{"formula": "cubic BaAgSi", "sg": "P213, no. 198", "xc": "DFT (r2SCAN)", "volume per atom [Å3/atom]": 27.4}
{"formula": "monoclinic AgAuSb2Te2", "sg": "Cm, no. 8", "xc": "DFT (LDA)", "volume per atom [Å3/atom]": 25.5}